DFT results

Calculations on Al$_2$PSb(11$\bar{2}$0) surface (space group R3m) (t$_{film}$ = 6.2 Å) with rSCAN (remark: doubtful: it includes the strain energy of another functional's geometry) yield a surface energy of 0.73 J m-2.

With r²SCAN+rVV10, we obtain for a sheet of BiSbSe$_3$ (space group R3m) (1 layer thick) a cleaving energy of 0.30 J m-2.